Computed values

When VReS4 [P-6m2] is calculated with PET-OMat-S (machine-learned potential) (remark: doubtful: it includes the strain energy of another functional's geometry), the enthalpy of formation is -0.58 eV atom⁻¹.
When Ag1 Ni1 [Pm-3m] is calculated with rev-vdW-DF2 (remark: doubtful: it includes the strain energy of another functional's geometry), the enthalpy of formation is 0.30 eV atom⁻¹.
We ran PET-OMat-S (machine-learned potential) on Cu2 Ga1 Ir1 [Fm-3m] and found that its enthalpy of formation is 0.02 eV atom⁻¹.
When Na1 O6 Sc1 Zr2 [Amm2] is calculated with DFT (r2SCAN) (remark: doubtful: it includes the strain energy of another functional's geometry), the enthalpy of formation is -3.30 eV atom⁻¹.